First-principles data

When Mn on Si's site in 3C-SiC (F-43m) (neutral, 3 unpaired electrons) is calculated with HSE06 (partly with r²SCAN force constants) + T-matrix (remark: not checked against measurements; leaves out scattering by the defect's spin or reorientation; rough, as its electronic state depends on the k-points; rough, as a distortion around the defect is nearly unstable), the frequency of the lowest phonon-scattering resonance, sharp or broad, determined from scattering phase shifts is 2.0 THz.